DFT results

crystal, space group, system, method, remark, mean electron mass [electron masses]
C20H17N3O3, No. 1, at p = 2 GPa, TPSS, doubtful, 4.35